When a surface Ga atom (bonded to 3 As, and to F of the adsorbate; 2.7 Å below the adsorbate-free surface's top heavy atom) beside reacted NF3 (split into F2N (on As) and F (on Ga and In)) on bare (110) face of In0.5Ga0.5As (θ = 0.69 nm⁻²) is calculated with r2SCAN+rVV10 (remark: the alloy is an ordered stand-in; other products may be lower), the distance from Ga to its nearest bonded As neighbour is 2.41 angstrom, the largest bonded Ga–As distance is 2.46 angstrom and the distance from surface Ga to the bonded F atom of the adsorbate is 1.88 angstrom.